Computed values

Within r2SCAN, AgCu2Ga (space group P4/mmm) (+3% biaxial strain in the (001) plane, other dimensions held) is found to have a mean distance to the nearest neighbour of 2.622 Å, a shortest distance from Ga to its first shell of neighbours of 2.574 Å and a longest distance from Ga to its first shell of neighbours of 2.574 Å.
Within PBEsol, MnFeNi2 (space group Pmmm) (+2.25% shear strain between [001] and [010]) is found to have a mean distance to the nearest neighbour of 2.454 Å, a shortest distance from Fe to its first shell of neighbours of 2.460 Å and a longest distance from Fe to its first shell of neighbours of 2.499 Å.
Within PBEsol, rock-salt LiCl (space group Fm-3m) (+3% biaxial strain in the (111) plane, other dimensions held) is found to have a mean distance to the nearest neighbour of 2.581 Å, a shortest distance from Cl to its first shell of neighbours of 2.581 Å and a longest distance from Cl to its first shell of neighbours of 2.581 Å.
Within PBE, HgZnS2 (space group P3m1) (+2% uniaxial strain along [11-20], other dimensions held) is found to have a mean distance to the nearest neighbour of 2.455 Å, a shortest distance from S to its first shell of neighbours of 2.360 Å and a longest distance from S to its first shell of neighbours of 2.580 Å.
Within PBEsol, Ta2O5 (space group Cmmm) (+2% biaxial strain in the (100) plane, other dimensions held) is found to have a mean distance to the nearest neighbour of 1.959 Å, a shortest distance from Ta to its first shell of neighbours of 1.924 Å and a longest distance from Ta to its first shell of neighbours of 2.239 Å.
Within PBE, GeSi5 (space group I-4m2) (-2.25% biaxial strain in the (001) plane, other dimensions held) is found to have a mean distance to the nearest neighbour of 2.347 Å, a shortest distance from Si to its first shell of neighbours of 2.339 Å and a longest distance from Si to its first shell of neighbours of 2.380 Å.
Within PBEsol, In2ScGa2AlN6 (space group Cm) (+1% uniaxial strain along [001], other dimensions held) is found to have a mean distance to the nearest neighbour of 1.981 Å, a shortest distance from N to its first shell of neighbours of 1.891 Å and a longest distance from N to its first shell of neighbours of 2.218 Å.
Y2TaNbO8 (space group C222) (+2.4% uniaxial strain along [001], other dimensions held) was studied in PBE, where its mean distance to the nearest neighbour equals 2.037 Å, its shortest distance from Y to its first shell of neighbours equals 2.183 Å and its longest distance from Y to its first shell of neighbours equals 2.188 Å.
Within PBE, HfWTi2C4 (space group C2/m) (+1.8% shear strain between [100] and [010]) is found to have a mean distance to the nearest neighbour of 2.175 Å, a shortest distance from W to its first shell of neighbours of 2.186 Å and a longest distance from W to its first shell of neighbours of 2.217 Å.
Within PBE, MgIn2O4 (space group I4/mmm) (on the lattice of MgLa2O4) is found to have a mean distance to the nearest neighbour of 2.047 Å and a mean distance from the In site to its 9 nearest neighbours of 2.672 Å.
Within PBE, TaNi3 (space group Pmmn) (+1.5% uniaxial strain along [001], other dimensions held) is found to have a mean distance to the nearest neighbour of 2.553 Å, a shortest distance from Ta to its first shell of neighbours of 2.561 Å and a longest distance from Ta to its first shell of neighbours of 2.674 Å.
Mo3Ru3Co (space group R3m) (+3% biaxial strain in the (0001) plane, other dimensions held) was studied in PBEsol, where its mean distance to the nearest neighbour equals 2.683 Å, its shortest distance from Mo to its first shell of neighbours equals 2.662 Å and its longest distance from Mo to its first shell of neighbours equals 2.802 Å.
A sheet of TiTe2 was studied in PBEsol, where its mean distance to the nearest neighbour equals 2.765 Å, its height between the outermost atoms equals 3.581 Å, its lattice constant a equals 3.650 Å and its mean distance from the Te site to its 3 nearest neighbours equals 2.765 Å.
Within LDA, B27-TiB (+1% biaxial strain in the (001) plane, other dimensions held) is found to have a mean distance to the nearest neighbour of 2.064 Å, a shortest distance from B to its first shell of neighbours of 1.800 Å and a longest distance from B to its first shell of neighbours of 1.800 Å.
Within r2SCAN+D3(BJ), ZrTiS3Se (space group P3m1) (+5.4% shear strain between [1-100] and [0001]) is found to have a mean distance to the nearest neighbour of 2.507 Å, a shortest distance from Zr to its first shell of neighbours of 2.540 Å and a longest distance from Zr to its first shell of neighbours of 2.545 Å.
A sheet of TiCl3 (on the lattice of AlCl3) was studied in PBE, where its mean distance to the nearest neighbour equals 2.423 Å, its height between the outermost atoms equals 2.834 Å and its mean distance from the Ti site to its 6 nearest neighbours equals 2.423 Å.
A sheet of CrOCl (+0.8% biaxial strain in its plane) was studied in PBEsol, where its mean distance to the nearest neighbour equals 2.090 Å, its height between the outermost atoms equals 5.011 Å, its shortest distance from O to its first shell of neighbours equals 1.980 Å and its longest distance from O to its first shell of neighbours equals 2.019 Å.
Ba2VRuO6 (space group P4/mmm) (+1.2% shear strain between [100] and [001]) was studied in PBE, where its mean distance to the nearest neighbour equals 2.130 Å, its shortest distance from O to its first shell of neighbours equals 1.873 Å and its longest distance from O to its first shell of neighbours equals 2.064 Å.
Ni9Al2Ge (space group P4/mmm) (+2.25% biaxial strain in the (100) plane, other dimensions held) was studied in PBEsol, where its mean distance to the nearest neighbour equals 2.513 Å, its shortest distance from Ni to its first shell of neighbours equals 2.512 Å and its longest distance from Ni to its first shell of neighbours equals 2.555 Å.
Within PBEsol, SrH2 (space group Pnma) (on the lattice of BaH2) is found to have a mean distance to the nearest neighbour of 2.573 Å and a mean distance from the Sr site to its 9 nearest neighbours of 2.739 Å.
Within PBE, a sheet of Hf3ZrSe4Te4 (-1.5% biaxial strain in its plane) is found to have a mean distance to the nearest neighbour of 2.741 Å, a height between the outermost atoms of 3.414 Å, a shortest distance from Se to its first shell of neighbours of 2.659 Å and a longest distance from Se to its first shell of neighbours of 2.688 Å.
Within PBEsol, RbLiNb2O6 (space group R32) (on the lattice of KLiNb2O6) is found to have a mean distance to the nearest neighbour of 2.072 Å and a mean distance from the Rb site to its 12 nearest neighbours of 2.780 Å.
Within PBE, ScSnSe2I (space group I-4m2) (+3% uniaxial strain along [001], other dimensions held) is found to have a mean distance to the nearest neighbour of 2.813 Å, a shortest distance from Sc to its first shell of neighbours of 2.632 Å and a longest distance from Sc to its first shell of neighbours of 2.632 Å.
Within PBE, Cu6PbSb (space group P4/mmm) (on the lattice of Ni6PbSb) is found to have a mean distance to the nearest neighbour of 2.644 Å and a mean distance from the Cu site to its 12 nearest neighbours of 2.667 Å.